{"compound": "a-Ga-Zn-O (cation ratio Ga:Zn = 5:1)", "system": "O atom (bonded to 2 Ga; 3.99 Å from the defect) at an O vacancy (charge 0; the missing O was bonded to 3 Ga; nearest metals Ga at 1.5 Å, Ga at 1.5 Å, Ga at 2.0 Å, Ga at 3.2 Å and Zn at 3.3 Å)", "method": "DFT (r2SCAN)", "remark": "such values missed their lab check; a learned potential made the glass", "C_Q (e²qQ/h) of ¹⁷O [MHz]": -5.56, "η (EFG)": 0.50}
{"compound": "a-In-Zn-O (cation ratio In:Zn = 1:2)", "system": "O atom (bonded to 1 In and 3 Zn; 3.00 Å from the defect) at an O vacancy (charge +2; the missing O was bonded to 4 Zn; nearest metals Zn at 2.0 Å, Zn at 2.4 Å, Zn at 2.8 Å, Zn at 2.8 Å and Zn at 3.1 Å)", "method": "DFT (r2SCAN)", "remark": "such values missed their lab check; a learned potential made the glass; includes a lasting rearrangement of the glass", "C_Q (e²qQ/h) of ¹⁷O [MHz]": 2.28, "η (EFG)": 0.73}
{"compound": "amorphous Ga2O3 (a-Ga2O3)", "system": "O atom (neighbours Ga at 1.83 Å (which has 4 O), Ga at 1.94 Å (5 O), Ga at 2.09 Å (5 O); 1.63 Å from the defect) at an O vacancy (charge +2; the missing O was bonded to 3 Ga; nearest metals Ga at 1.9 Å, Ga at 1.9 Å, Ga at 2.0 Å, Ga at 3.1 Å and Ga at 3.2 Å)", "method": "LAK on r2SCAN geometries", "remark": "such values missed their lab check; a learned potential made the glass", "C_Q (e²qQ/h) of ¹⁷O [MHz]": 4.63, "η (EFG)": 0.19}
{"compound": "amorphous In-Ga oxide (In:Ga = 1:2)", "system": "O atom (bonded to 3 In and 1 Ga; 3.81 Å from the defect) at interstitial H (charge +1; as a hydroxyl; nearest metals Ga at 2.3 Å, In at 2.4 Å, In at 2.6 Å, Ga at 2.7 Å and In at 2.9 Å)", "method": "HSE06 on r2SCAN geometries", "remark": "such values missed their lab check; a learned potential made the glass", "C_Q (e²qQ/h) of ¹⁷O [MHz]": 1.36}
{"compound": "amorphous Ga-Zn oxide (Ga:Zn = 1:5)", "system": "O atom (bonded to 4 Zn; 2.70 Å from the defect) at an O vacancy holding one H (charge -1; as H on metal; the missing O was bonded to 4 Zn; nearest metals Zn at 1.6 Å, Zn at 1.8 Å, Zn at 1.8 Å, Zn at 2.5 Å and Zn at 3.4 Å)", "method": "LAK on r2SCAN geometries", "remark": "such values missed their lab check; a learned potential made the glass; metals trap two of the electrons, and in HSE06 such forms are almost never as stable as charge +1", "C_Q (e²qQ/h) of ¹⁷O [MHz]": 1.68}
{"compound": "amorphous In-Ga-Zn oxide (In:Ga:Zn = 2:3:1)", "system": "O atom (bonded to 1 In, 2 Ga and 1 Zn at 1.88 to 2.27 Å), defect-free, quenched sample 8", "method": "DFT (r2SCAN)", "remark": "such values missed their lab check; a learned potential made the glass", "C_Q (e²qQ/h) of ¹⁷O [MHz]": 4.19, "η (EFG)": 0.68}
{"compound": "a-In-Ga-O (cation ratio In:Ga = 1:5)", "system": "O atom (bonded to 1 In and 2 Ga; 2.61 Å from the defect) at an O vacancy (charge +2; the missing O was bonded to 3 Ga; nearest metals Ga at 2.2 Å, Ga at 2.3 Å, Ga at 2.3 Å, Ga at 3.4 Å and In at 3.4 Å)", "method": "HSE06 on r2SCAN geometries", "remark": "such values missed their lab check; a learned potential made the glass", "C_Q (e²qQ/h) of ¹⁷O [MHz]": 4.79}
{"compound": "amorphous In-Ga-Zn oxide (In:Ga:Zn = 2:1:3)", "system": "O atom (bonded to 1 In and 3 Zn; 3.30 Å from the defect) at interstitial H (charge -1; as a hydroxyl; nearest metals Zn at 2.5 Å, Zn at 2.6 Å, Zn at 2.6 Å, Ga at 2.7 Å and In at 2.7 Å)", "method": "LAK on r2SCAN geometries", "remark": "such values missed their lab check; a learned potential made the glass; it may ionize in a larger cell; metals trap two of the electrons, and in HSE06 such forms are almost never as stable as charge +1; the sign means little, as η is near 1", "C_Q (e²qQ/h) of ¹⁷O [MHz]": -2.01}
{"compound": "a-InGaZnO (In:Ga:Zn = 1:4:1)", "system": "O atom (bonded to 2 In and 1 Ga; to 2 In, 1 Ga and 1 Zn without the defect; 3.21 Å from the defect) at an O vacancy (charge +2; the missing O was bonded to 2 Ga and 1 Zn; nearest metals Ga at 2.2 Å, Zn at 2.5 Å, Ga at 2.9 Å, Ga at 3.0 Å and Ga at 3.2 Å)", "method": "DFT (r2SCAN)", "remark": "such values missed their lab check; a learned potential made the glass; includes a lasting rearrangement of the glass", "C_Q (e²qQ/h) of ¹⁷O [MHz]": 3.78, "η (EFG)": 0.41}
{"compound": "amorphous InGaZnO4", "system": "O atom (bonded to 1 In, 2 Ga and 1 Zn; 3.23 Å from the defect) at an O vacancy with one H 2.3 Å away (charge +1; as H on metal; the missing O was bonded to 1 In, 1 Ga and 2 Zn; the metals nearest to the vacant site are Ga at 2.0 Å, Zn at 2.2 Å, Zn at 2.4 Å, In at 3.0 Å and Ga at 3.1 Å)", "method": "HSE06 on r2SCAN geometries", "remark": "such values missed their lab check; a learned potential made the glass", "C_Q (e²qQ/h) of ¹⁷O [MHz]": -2.74}
{"compound": "amorphous Ga-Zn oxide (Ga:Zn = 1:1)", "system": "O atom (bonded to 1 Ga and 2 Zn; 3.66 Å from the defect) at an O vacancy holding one H (charge +1; as H on metal; the missing O was bonded to 1 Ga and 3 Zn; nearest metals Zn at 1.7 Å, Zn at 2.0 Å, Ga at 2.1 Å, Zn at 2.9 Å and Ga at 3.4 Å)", "method": "HSE06 on r2SCAN geometries", "remark": "such values missed their lab check; a learned potential made the glass", "C_Q (e²qQ/h) of ¹⁷O [MHz]": 5.52}
{"compound": "a-In-Zn-O (cation ratio In:Zn = 2:1)", "system": "O atom (bonded to 2 In and 1 Zn at 1.90 to 2.08 Å), pristine structure from quench run 7", "method": "DFT (r2SCAN)", "remark": "such values missed their lab check; a learned potential made the glass", "C_Q (e²qQ/h) of ¹⁷O [MHz]": 5.30, "η (EFG)": 0.76}
{"compound": "amorphous In-Ga oxide (In:Ga = 2:1)", "system": "O atom (bonded to 2 In and 1 Ga at 1.85 to 2.14 Å) (the higher in coupling of 2 such), defect-free, quenched sample 4", "method": "DFT (r2SCAN)", "remark": "such values missed their lab check; a learned potential made the glass", "C_Q (e²qQ/h) of ¹⁷O [MHz]": 4.84, "η (EFG)": 0.40}
{"compound": "amorphous Ga-Zn oxide (Ga:Zn = 2:1)", "system": "O atom (bonded to 2 Ga and 1 Zn; 2.60 Å from the defect) at interstitial H (charge -1; as a hydroxyl; nearest metals Ga at 2.4 Å, Ga at 2.5 Å, Ga at 2.6 Å, Ga at 2.8 Å and Zn at 3.0 Å)", "method": "HSE06 on r2SCAN geometries", "remark": "such values missed their lab check; a learned potential made the glass; metals trap two of the electrons; includes a lasting rearrangement of the glass", "C_Q (e²qQ/h) of ¹⁷O [MHz]": 5.49}
{"compound": "a-InGaZnO (In:Ga:Zn = 3:2:1)", "system": "O atom (bonded to 2 In and 2 Ga; 3.54 Å from the defect) at an O vacancy holding two H (charge 0; as two H on metals; the missing O was bonded to 1 In and 2 Ga; nearest metals Ga at 2.1 Å, In at 2.1 Å, Ga at 2.4 Å, Ga at 3.2 Å and In at 3.7 Å)", "method": "HSE06 on r2SCAN geometries", "remark": "such values missed their lab check; a learned potential made the glass", "C_Q (e²qQ/h) of ¹⁷O [MHz]": 3.37}
{"compound": "a-In-Zn-O (cation ratio In:Zn = 5:1)", "system": "O atom (bonded to 3 In and 1 Zn; 3.86 Å from the defect) at an O vacancy (charge +2; the missing O was bonded to 3 In; nearest metals In at 1.9 Å, In at 2.0 Å, In at 2.2 Å, In at 3.7 Å and In at 3.9 Å)", "method": "HSE06 on r2SCAN geometries", "remark": "such values missed their lab check; a learned potential made the glass", "C_Q (e²qQ/h) of ¹⁷O [MHz]": -3.25}
{"compound": "a-In-Zn-O (cation ratio In:Zn = 1:3)", "system": "O atom (bonded to 3 In and 1 Zn at 2.13 to 2.28 Å), pristine structure from quench run 5", "method": "HSE06 on r2SCAN geometries", "remark": "such values missed their lab check; a learned potential made the glass", "C_Q (e²qQ/h) of ¹⁷O [MHz]": -2.96}